Q: What does r2SCAN give for BGeLiO6Ti in No. 1?
A: The atomic volume is 12 Å^3/atom.

Q: What does r2SCAN give for KBeB3N4 in C2?
A: The atomic volume is 13 Å^3/atom.

Q: What does r2SCAN+rVV10 give for LuIn7P8S32 in I-4?
A: The atomic volume is 24 Å^3/atom.

Q: What does r2SCAN give for Mg2NiY in No. 63?
A: The atomic volume is 21 Å^3/atom.

Q: What does r2SCAN+rVV10 give for BiLiPt in No. 216?
A: The atomic volume is 21 Å^3/atom.

Task: estimate the r2SCAN+rVV10 result for Na2ZrS3 in C2/m.
Answer: atomic volume 21 Å^3/atom

Q: What does r2SCAN give for Ir5P2ScTi in No. 123?
A: The atomic volume is 15 Å^3/atom.

Q: What does HSE06+D3 give for F2GaH2N in No. 12?
A: The atomic volume is 10 Å^3/atom.

Task: estimate the r2SCAN result for Hg2O12Sr2U3 in No. 12.
Answer: atomic volume 14 Å^3/atom

Q: What does r2SCAN give for F6HfMg in No. 148?
A: The atomic volume is 15 Å^3/atom.

Q: What does r2SCAN give for Rb2ZnGeO4 in Cmc21?
A: The atomic volume is 17 Å^3/atom.

Task: estimate the r2SCAN+rVV10 result for AgTe2Y in No. 113.
Answer: atomic volume 29 Å^3/atom

Task: estimate the r2SCAN result for AsS3Y4 in No. 139.
Answer: atomic volume 22 Å^3/atom

Q: What does r2SCAN+rVV10 give for ORb4Sb2Sr2 in No. 139?
A: The atomic volume is 32 Å^3/atom.

Q: What does PBEsol give for TiH (titanium monohydride) in No. 225?
A: The atomic volume is 9 Å^3/atom.

Q: What does r2SCAN give for EuGeLi2S4 in No. 121?
A: The atomic volume is 21 Å^3/atom.